## PbTiO3 (space group P4mm)
PBE0 results
remark: doubtful: it includes the strain energy of another functional's geometry
energy relative to the Pm-3m phase: -43.32 meV atom⁻¹